First-principles data

r2SCAN+U run on LiMnF3 (R3c) finished: μ_0M of the weak FM component = 3.6 mT